Calculated properties

## gas-phase dissociative electron attachment e⁻ + Te(OiPr)2 → Te(OiPr) + OiPr⁻
B2GP-PLYP-D3(BJ)//ωB97X-D3(BJ) results
remark: not checked against measurements
thermochemical threshold E_th(0 K): 0.71 eV

## gas-phase dissociative electron attachment e⁻ + In(NHMe)3 → In(NHMe)2 + NHMe⁻
CCSD(T)//ωB97X-D3(BJ) results
remark: not checked against measurements
thermochemical threshold E_th(0 K): 2.30 eV

## the gas-phase dissociative ionization e⁻ + B(iPr)3 → B(iPr)2 + iPr⁺ + 2 e⁻
B2GP-PLYP-D3(BJ)//ωB97X-D3(BJ) results
remark: not checked against measurements
thermochemical threshold E_th(0 K): 11.35 eV

## gas-phase dissociative ionization e⁻ + TePh2 → TePh⁺ + Ph + 2 e⁻
ωB97M-V//ωB97X-D3(BJ) results
remark: not checked against measurements
thermochemical threshold E_th(0 K): 10.62 eV

## gas-phase dissociative ionization e⁻ + Cu(acac)(py) → Cu(py)⁺ + acac + 2 e⁻, acac: acetylacetonato, py: pyridine
ωB97M-V//ωB97X-D3(BJ) results
remark: not checked against measurements
thermochemical threshold E_th(0 K): 9.45 eV

## gas-phase ion-pair formation e⁻ + NbF5(SMe2) → NbF4(SMe2)⁺ + F⁻ + e⁻
ωB97M-V//ωB97X-D3(BJ) results
remark: not checked against measurements
thermochemical threshold E_th(0 K): 9.13 eV

## gas-phase dissociative ionization e⁻ + BMe3(PMe3) → BMe2(PMe3) + CH3⁺ + 2 e⁻
B2GP-PLYP-D3(BJ)//ωB97X-D3(BJ) results
remark: not checked against measurements
thermochemical threshold E_th(0 K): 13.33 eV

## electron ionization of gaseous Ta(SH)5 with neutral loss of Ta(SH)4 to leave SH⁺ and 2 free electrons
CCSD(T)//ωB97X-D3(BJ) results
remark: not checked against measurements
thermochemical threshold E_th(0 K): 12.91 eV